Simulation summary

Within PET-OMAD-S (machine-learned potential), SnGeBi2Se5 [Cm] is found to have an atomic volume of 27.5 Å3/atom.

Within DFT (PBEsol), a (11-20)-oriented Sc4C2SbTe surface [P-6m2] (thickness t = 5.2 Å) is found to have a surface energy of 1.51 J m-2.